First-principles data

Formula, Case, Theory, Remark, Result
O vacancy with 2 added H near the a-SiO2/a-InGaZnO4 interface (model 2), 5.7 Å into the amorphous SiO2 from interface 2, HISS, one site in one model; the passivant doesn't stay bonded at the defect; includes a wider rearrangement of the stack; an unsure charge correction; not checked against measurements, "E_b relative to 2 free H atoms (positive if bound), E_F at the VBM of a-InGaZnO4 11.32 eV; total detachment energy of 2 H to free atoms, Fermi level at midgap of amorphous InGaZnO4 7.76 eV"
Zn vacancy containing 2 extra H near the interface of an amorphous Al2O3 film on amorphous InGaZn4O7, 2.4 Å into the amorphous InGaZn4O7 from interface 1, HSE06, one site in one model; includes a wider rearrangement of the stack; not checked against measurements, "energy released on binding 2 free H atoms at constant charge 0 10.39 eV; E_b relative to 2 free H atoms (positive if bound), E_F at the VBM of a-InGaZn4O7 10.68 eV; total detachment energy of 2 H to free atoms, Fermi level at midgap of amorphous InGaZn4O7 9.21 eV; total energy gain from adding 2 free H atoms, with the Fermi level at the bottom of the conduction band of amorphous InGaZn4O7 6.74 eV"
O vacancy decorated with 2 H atoms close to the a-Al2O3/bixbyite-In2O3(001) interface, 5.2 Å into the amorphous Al2O3 from interface 1, HSE06, one site in one model; a nearby site is lower; a lower state of another sort isn't counted; a lower structure may be missing; the passivant doesn't stay bonded at the defect; includes a wider rearrangement of the stack; not checked against measurements, binding energy (positive if bound) relative to 2 free H atoms (Fermi level at the VBM of bixbyite In2O3) 11.21 eV; binding energy (positive if bound) relative to 2 free H atoms (Fermi level at mid-gap of bixbyite In2O3) 8.61 eV
V_O + 2 H near the a-Al2O3/a-InGaZnO4 interface, 2.0 Å into the amorphous Al2O3 from interface 1, HSE06, one site in one model; a lower structure may be missing; the passivant doesn't stay bonded at the defect; includes a wider rearrangement of the stack; an unsure charge correction; its depth differs with its charge; not checked against measurements, "E_b relative to 2 free H atoms (positive if bound), E_F at the VBM of a-InGaZnO4 10.33 eV; total detachment energy of 2 H to free atoms, Fermi level at midgap of amorphous InGaZnO4 7.71 eV; total energy gain from adding 2 free H atoms, with the Fermi level at the bottom of the conduction band of amorphous InGaZnO4 5.08 eV"
an O vacancy with added 2 H near the interface of amorphous Al2O3 on amorphous InGa3Zn2O8, 0.4 Å into the amorphous Al2O3 from interface 2, HISS, one site in one model; a nearby site is lower; a lower state of another sort isn't counted; includes a wider rearrangement of the stack; not checked against measurements, energy released on binding 2 free H atoms at constant charge 0 5.26 eV
V_In + 2 H near the a-HfO2/a-In3GaZn2O8 interface, 3.2 Å into the amorphous In3GaZn2O8 from interface 1, HSE06, one site in one model; not checked against measurements, "energy released on binding 2 free H atoms at constant charge -1 8.88 eV; total detachment energy of 2 H to free atoms, Fermi level at midgap of amorphous In3GaZn2O8 8.88 eV; total energy gain from adding 2 free H atoms, with the Fermi level at the bottom of the conduction band of amorphous In3GaZn2O8 7.83 eV"
O vacancy with added 2 H near the interface of HfO2 on Si(001), "0.3 Å into the amorphous HfO2 from interface 1, the upper (001) face of Si against HfO2", HSE06, one site in one model; the defect moves or rebonds away from this site; a nearby site is lower; not checked against measurements, energy released on binding 2 free H atoms at constant charge 0 4.73 eV; binding energy (positive if bound) relative to 2 free H atoms (Fermi level at the CBM of Si) 4.73 eV
O vacancy with 2 added H atoms near the monoclinic HfO2(001)/amorphous SiO2 interface, 1.5 Å into the monoclinic HfO2 from interface 1, HISS, one site in one model; the passivant doesn't stay bonded at the defect; includes a wider rearrangement of the stack; its depth differs with its charge; not checked against measurements, binding energy (positive if bound) relative to 2 free H atoms (Fermi level at the VBM of monoclinic HfO2) 11.84 eV
V_O + 2 H near the a-HfO2/a-InGaZn4O7 interface, 0.2 Å into the amorphous HfO2 from interface 1, HISS, one site in one model; not checked against measurements, energy released on binding 2 free H atoms at constant charge 0 5.75 eV
an O vacancy with added 2 H near the interface of amorphous Al2O3 on β-Ga2O3(-201), 1.1 Å into the amorphous Al2O3 from interface 1, r2SCAN, one site in one model; a lower structure may be missing; includes a wider rearrangement of the stack; not checked against measurements, energy released on binding 2 free H atoms at constant charge +2 5.27 eV; binding energy (positive if bound) relative to 2 free H atoms (Fermi level at mid-gap of β-Ga2O3) 5.27 eV
V_O + 2 H near the a-HfO2/a-In2O3 interface, 2.0 Å into the amorphous HfO2 from interface 1, HSE06, one site in one model; a lower structure may be missing; not checked against measurements, energy released on binding 2 free H atoms at constant charge +2 5.20 eV
V_O + 2 H near the a-Al2O3/a-In3GaZn2O8 interface, 2.6 Å into the amorphous In3GaZn2O8 from interface 1, r2SCAN, one site in one model; the defect moves or rebonds away from this site; a lower structure may be missing; the passivant doesn't stay bonded at the defect; an unsure charge correction; not checked against measurements, "E_b relative to 2 free H atoms (positive if bound), E_F at the VBM of a-In3GaZn2O8 7.79 eV; total detachment energy of 2 H to free atoms, Fermi level at midgap of amorphous In3GaZn2O8 6.61 eV"
Si vacancy with added 2 H near the interface of SiO2 on the polar faces of 4H-SiC, "3.2 Å into the 4H-SiC from interface 1, the Si face, (0001), of 4H-SiC against SiO2", HISS, one site in one model; the defect moves or rebonds away from this site; a broken-symmetry spin state; not checked against measurements, energy released on binding 2 free H atoms at constant charge 0 9.06 eV; binding energy (positive if bound) relative to 2 free H atoms (Fermi level at the VBM of 4H-SiC) 5.01 eV
an O vacancy with added 2 H near the interface of amorphous HfO2 on amorphous InGa3Zn2O8, 2.0 Å into the amorphous HfO2 from interface 1, HSE06, one site in one model; includes a wider rearrangement of the stack; a lower structure may be missing; the passivant doesn't stay bonded at the defect; not checked against measurements, "E_b relative to 2 free H atoms (positive if bound), E_F at the VBM of a-InGa3Zn2O8 11.24 eV; total detachment energy of 2 H to free atoms, Fermi level at midgap of amorphous InGa3Zn2O8 8.38 eV; total energy gain from adding 2 free H atoms, with the Fermi level at the bottom of the conduction band of amorphous InGa3Zn2O8 5.52 eV"